Calculated properties

r²SCAN run on InCu4Sc(111) surface (#216), 3 Cu termination above Sc finished: workfunction = 4.92 eV
r²SCAN run on Y3Ge7(010) surface (#65), a half layer of Ge termination above YGe finished: workfunction = 4.69 eV
r²SCAN run on Y2Al (Pnma), (100) surface, ending in half a plane of Y over Y and Al finished: workfunction = 2.94 eV
r²SCAN run on RhCo3Zr4(100) surface (#6), Zr termination above Co finished: workfunction = 3.84 eV
r²SCAN run on Ba4Mo3O10 (I4/mmm), (103) surface, ending in Ba over O, O, MoO and Ba finished: workfunction = 1.72 eV
r²SCAN run on Nb5Zr(010) surface (#65), ZrNb termination above 2 Nb finished: workfunction = 3.40 eV
r²SCAN run on Sn6Mn6Hf(10-10) surface (#191), HfMn2Sn2 termination above 2 Sn finished: workfunction = 4.13 eV
r2SCAN+rVV10 run on La6PS5(010) surface (#12), La2S2 termination above La2PS finished: workfunction = 2.10 eV
r²SCAN run on Zn2Sr6N(001) surface (#14), a half layer of Zn termination above Sr finished: workfunction = 2.71 eV
r²SCAN run on B4C(001) surface (#1), 2 B termination above 2 B, C, C, 2 B, 2 B, B3C, 2 B, 2 B, C, C and 2 B finished: workfunction = 4.70 eV
r²SCAN run on V3Ga2O8(021) surface (#64), V termination above 2 Ga finished: workfunction = 4.11 eV
r²SCAN run on AlCo2Ta2Sb(101) surface (#122), a half layer of Co termination above TaSb, Co and TaAl finished: workfunction = 4.20 eV
r²SCAN run on LaRu4P12 (Im-3), (211) surface, ending in P over P and LaRu2 finished: workfunction = 4.18 eV
r²SCAN run on PdRhNb6(110) surface (#200), a half layer of Nb termination above 2 Nb and RhPd finished: workfunction = 3.93 eV
r²SCAN run on Ge3Se4(100) surface (#12), a half layer of Ge termination above 2 Se finished: workfunction = 4.93 eV
r²SCAN run on Co7Dy2B3(0001) surface (#191), DyCo2 termination above 3 Co finished: workfunction = 3.89 eV